First-principles data

Crystal; Symmetry; Case; Theory; Remark; Result
Sr7Ca; Fm-3m; -; GGA-PBE; -; "D_calc 2.556 g/cm3; ⟨d_NN⟩ 4.218 angstrom; lattice parameter a 11.93 angstrom; mean bond length at the Sr site for 12-fold coordination 4.218 angstrom; mean bond length at the Ca site for 12-fold coordination 4.218 angstrom"
monoclinic Mg₅CdO₆; No. 12; neutral Mg vacancy (VMg) (site 2 of 3), 24-atom cell; GGA-PBE; -; "total spin moment m_s of the cell 2 μB; maximum spin magnetic moment on a single atom 0.233 μB"
CaF2; -; (111) film, about 13 Å thick, with H for the outermost F; HSE06@PBE; -; calculated band gap 5.7 eV
trigonal Ti₃NbAl₂C₂; No. 156; neutral Al vacancy (VAl) (next to 6 Al, 3 Nb and 3 Ti), 32-atom cell; r²SCAN; -; density of states N(E) averaged over approximately E_F ± 0.4 eV 0.437 states/eV per atom
orthorhombic ScHO₂; No. 36; two-dimensional crystal, 2 layers; rev-vdW-DF2; -; "vertical height h between the lowest and highest atoms 12.76 angstrom; mean interlayer d-spacing 6.516 angstrom"
FeCo3; C2/c; (001) surface, 8.1 Å film; AM05; doubtful: it includes the strain energy of another functional's geometry; surface energy 2.8 J/m2
(112̄0)-oriented trigonal GaAlNP surface; No. 156; 8.7 Å film; HSEsol; -; calculated E_g (direct) 1.593 eV
monoclinic CdZn₅S₄Se₂; No. 8; -; PBE+D3(BJ); -; electron band mass 0.14 m₀
orthorhombic BO₂N; No. 25; two-dimensional crystal, 1 layer; PBE+D3(BJ); doubtful; electron affinity χ 7.2 eV
Co2NiSi6; P-3m1; In substituting for Si (next to 1 Co and 3 Ni), 1 in 24; GGA-PBEsol; -; energy of substitution 1.6 eV
In₂SbBi; -; substitutional Si impurity at the Bi site (SiBi) (site 2 of 3) in a sheet, 1 in 6; LDA; doubtful; E_vac − E_F 4.9 eV
MgPbO2; P4mm; sheet, 1 layer; HSE06@PBE; -; calculated band gap 3.8 eV